Simulation summary

crystal & space group & theory & volume [Å³ per atom] \\
\hline
tetragonal Cs₅Ga₂ intermetallic & P4/mmm & r²SCAN & 77 \\